Ga5AlP4As2 in #6, Sb(P) (site 1 of 4), site fraction 1/8 / DFT-HSE06 (remark: doubtful: it includes the strain energy of another functional's geometry) / substitution energy E_sub 0.97 eV
Cd3Zn4Te7 in P1, neutral Cd vacancy (site 3 of 3), 42-atom cell, from the pure elements / rev-vdW-DF2 (remark: doubtful: it includes the strain energy of another functional's geometry) / formation energy 2.16 eV
Al7As5Sb2 in #44 / DFT-HSE06 (remark: doubtful: it includes the strain energy of another functional's geometry) / formation enthalpy -0.52 eV/atom
MnPd2Pt2Zn3 in #47 / r2SCAN+rVV10 / volume 14.1 Å³/atom
Au2Al in #141, (001)-oriented surface, thickness t = 11.4 Å / v2-sregTM / theoretical VBM–CBM gap 0.00 eV; vs measured: bulk Au2Al (phase not stated): band gap = 0 eV (metallic, no gap)
Nb2CuAl3 in #194 / DFT (LDA) / DOS near EF (about ±0.4 eV) 0.380 states/eV per atom
BaHfWN4 in #11 / DFT-r2SCAN / volume 16.8 Å³/atom
BiSbSTe2 in #8 / rev-vdW-DF2 / conduction-band effective mass 0.18 m0
ZnVF5 in #15, Vac(Zn)^0, periodic cell with 28 atoms / DFT-PBEsol / total spin magnetic moment of the cell 6 Bohr magnetons / maximum local spin moment 1.226 Bohr magnetons
K2Li2PbO4 in #12, Li(i)^0, 27-atom supercell, referenced to the pure elements / SCAN+rVV10 (remark: doubtful: it includes the strain energy of another functional's geometry) / formation energy -0.59 eV
Hf5TiN6 in #155, B(i)^0, periodic cell with 48 atoms / HISS / DOS near EF (about ±0.4 eV) 0.211 states/eV per atom
MgZn2O3 in #164, (11-20)-oriented surface, thickness t = 9.0 Å / DFT-r2SCAN / ionisation energy 5.08 eV
ordered PbS0.6Se0.4 in #12, (100)-oriented surface, thickness t = 12.2 Å / HSEsol+SOC / theoretical VBM–CBM gap 1.16 eV
CrSi4P4 in P1, S substituting for P (site 1 of 4), 1 in 16 / DFT-PBEsol (remark: doubtful: the average over energy may be far from the value at the Fermi level itself, and can even change the other way) / spin polarization near EF -77.90 %
Sc6SiS5 in #12, (010)-oriented surface, thickness t = 5.5 Å / EV93 / DOS near EF (about ±0.2 eV) 0.437 states/eV per atom
fluorite neptunium(IV) oxide, (111)-oriented surface, thickness t = 12.3 Å / DFT-r2SCAN / ionisation energy 4.47 eV